Calculations on Co6FeMn in P4/mmm, no. 123 with PET-OMat-S (machine-learned potential) yield an energy of formation of 0.04 eV/atom.
Calculations on Au3Cu3Sn5Bi in P3m1 with PET-OMAD-S (machine-learned potential) (remark: without LO-TO splitting) yield a top optical phonon of 220 cm-1.